Calculated properties

| Crystal | Symmetry | Case | Functional | Remark | Result |
|---|---|---|---|---|---|
| AgI5Na4 | R-3m, no. 166 | neutral iodine vacancy (site 2 of 3), 30 atoms per supercell | r²SCAN | - | net spin magnetic moment per cell 1 Bohr magnetons; maximum local spin moment 0.033 Bohr magnetons |
| Ga2In3N8Sc3 | P2/m, no. 10 | neutral indium vacancy (site 2 of 2), 32 atoms per supercell | PBEsol | doubtful: the moment doesn't fit the electron count, so bands are partly filled on this k-mesh | net spin magnetic moment per cell 0.796 Bohr magnetons; maximum local spin moment 0.115 Bohr magnetons |
| GdNbO4 | C2/c | Ag substituting for Nb, 1 in 4 | TASK | - | net spin magnetic moment per cell 28 Bohr magnetons; maximum local spin moment 6.747 Bohr magnetons |
| NiPt9Sc2 | P4/mmm, no. 123 | cobalt dopant on a platinum site (site 1 of 4), 1 in every 18 substituted | PBEsol | doubtful | net spin magnetic moment per cell 4.545 Bohr magnetons |
| Sr2AlNbO6 | Fm-3m | Ru substituting for Nb, 1 in 4 | r²SCAN | - | net spin magnetic moment per cell 3.001 Bohr magnetons |
| CsI4In2Tl | P2/m, no. 10 | neutral indium vacancy (site 1 of 2), 32 atoms per supercell | r2SCAN0 | doubtful | net spin magnetic moment per cell 1 Bohr magnetons |
| 2H-silver aluminate | - | palladium dopant on an aluminum site, 1 in every 8 substituted | optB86b-vdW | doubtful | net spin magnetic moment per cell 0.067 Bohr magnetons; maximum local spin moment 0.038 Bohr magnetons |
| hafnium germanate | I41/a, no. 88 | bromine dopant on an oxygen site, 1 in every 16 substituted | r2SCAN+D3(BJ)-ATM | - | net spin magnetic moment per cell 1 Bohr magnetons; maximum local spin moment 0.193 Bohr magnetons |
| La3MoO6 | R-3, no. 148 | neutral hydrogen interstitial, 40 atoms per supercell | HSE06 | not the ground state; doubtful: two programs disagree under PBEsol | net spin magnetic moment per cell 11 Bohr magnetons |
| β-HgS | F-43m | Pb substituting for Hg, 3.7% Pb | r2SCAN+rVV10 | doubtful | net spin magnetic moment per cell 0.250 Bohr magnetons; maximum local spin moment 0.045 Bohr magnetons |
| HgC4N2H4Br2 | C2/m, no. 12 | neutral carbon vacancy, 26 atoms per supercell | M05-2X | doubtful: the cell's symmetry or starting geometry may have kept it from a lower structure | net spin magnetic moment per cell 2 Bohr magnetons |
| F2O6P2Sn | P-3, no. 147 | silicon dopant on a phosphorus site, 1 in every 6 substituted | LDA | - | net spin magnetic moment per cell 1.001 Bohr magnetons; maximum local spin moment 0.164 Bohr magnetons |